{"formula": "monoclinic ReLi3N3", "sg": "P21/c", "xc": "HSE", "calculated direct band gap [eV]": 2.78}
{"formula": "K2ZrO3", "sg": "Pnma", "observed": "density 3.3 g/cm³ (single crystal, X-ray density, X-ray diffraction)", "xc": "HSE", "calculated direct band gap [eV]": 5.22, "calculated band gap with SOC [eV]": 5.21, "mass density [g/cm^3]": 3.34, "energy above the lowest-energy combination of other phases [meV per atom]": -30}